crystal	space group	case	theory	result
B2 PdAl	Pm-3m	Pt substituting for Pd, 1 in 16	LDA	density of states within about 0.4 eV of the Fermi level 0.332 states/eV per atom
AgS4Zr2	Fd-3m	N_S defect, sublattice concentration 1/32	r²SCAN	density of states within about 0.4 eV of the Fermi level 0.372 states/eV per atom
ordered Hf0.75Ti0.25N	P4/mmm	-	HSEsol	density of states within about 0.4 eV of the Fermi level 0.295 states/eV per atom
BaBi2Pd4	P4_2/mnm	neutral V_Bi defect, supercell of 28 atoms	v2-sregTM	density of states within about 0.4 eV of the Fermi level 0.572 states/eV per atom
Ba2AuSb	P4/mmm	La substituting for Ba, 1 in 16	r2SCAN+SOC	density of states within about 0.4 eV of the Fermi level 0.338 states/eV per atom
Cu2Pd8Pt	C2/m	-	MS1	density of states within about 0.4 eV of the Fermi level 1.283 states/eV per atom
NbTaTe2Ti2	P4mm	-	r2SCAN+D3(BJ)	density of states within about 0.4 eV of the Fermi level 0.673 states/eV per atom; energy of mixing from TiNbTe and TiTaTe in the P4/nmm structure -0.275 meV/atom
Se3SiY4	I4/mmm	-	OFR2	density of states within about 0.4 eV of the Fermi level 0.348 states/eV per atom